Formula, Symmetry, Functional, Volume [Å³/atom]
BaSrSb, P4/nmm, WC, 39